Simulation summary

Task: estimate the PBEsol on HSE06 geometries result for N_O–Li_Zn in indium gallium zinc oxide (No. 10) (Ga and Zn ordered in rows, charge -1, spin 1/2, on the O site with 2 Ga and 2 Zn at a mean 2.03 Å, about Cs symmetry, nucleus: N with 2 Ga at 1.90 Å and 1 Zn at 1.96 Å, part of the defect and with the most spin).
Answer: isotropic ¹⁴N hyperfine coupling a 25.9 MHz, axial ¹⁴N hyperfine coupling b (A∥ = a + 2b) 36.9 MHz, quadrupole coupling eQVzz/h of ¹⁴N 3.67 MHz and net spin on the atom (in its Voronoi cell) 0.797 electrons

Q: What does rev-vdW-DF2 give for a single Ni adatom on α-cristobalite SiO2(101) with 4.9 F per nm² (unreacted with the surface) (remark: the same calculation in r2SCAN+rVV10 missed its lab check; an atom lies within the surface; the program warned about an electronic state)?
A: The binding energy against the free atom (positive if bound) is 1.11 eV.

Task: estimate the RPBE//r²SCAN+rVV10 result for the reaction O(surface) + 2 HF(g) → 2 F(surface) + H2O(g) on initially clean m-HfO2(-111) after O → 2 F exchange at 5.3 O sites per nm² (1.31 nm² cell) (remark: not checked against measurements).
Answer: mean reaction energy (from zero up to this coverage) -1.42 eV and mean reaction energy (from 3.1 per nm² up to this coverage) -1.06 eV